Calculations on a single hydrogen atom on the (0001) face of zirconium with r2SCAN+rVV10 (remark: not checked against measurements; the slab's magnetism may be an artefact) yield an E$_{ads}$ (vs. isolated atom, negative = bound) of -3.549 eV.